Calculated properties

According to HSE06 on r2SCAN geometries, an O atom (bonded to 1 In and 2 Ga; 3.18 Å from the defect) at interstitial H (charge +1; as a hydroxyl; nearest metals Zn at 2.3 Å, Ga at 2.5 Å, In at 2.6 Å, Zn at 2.8 Å and In at 2.9 Å) in amorphous InGaZnO4 of low density (5.53 g/cm³) (remark: such values missed their lab check; a learned potential made the glass) has a ¹⁷O quadrupolar coupling constant C_Q of 5.89 MHz.